Simulation summary

Task: estimate the DFT (r2SCAN) result for Sc3Ni2CuAl3 (space group P-62m).
Answer: net moment 0.00 μB per atom